DFT results

1. bare, unpassivated (10-10) GaN, Si atom (in SiH3; bonded to 3 H, and to N of the surface) of reacted SiH4 (split into SiH3 (on N) and H (on Ga)), areal coverage of 1.01 per square nanometer: r2SCAN+rVV10 (remark: other products may be lower) shortest Si–H bond 1.48 Å, Si-H bond length (max) 1.55 Å, adsorbate–substrate bond distance d(Si–N) 1.73 Å, Δz above the uppermost heavy atom of the adsorbate-free surface 1.6 Å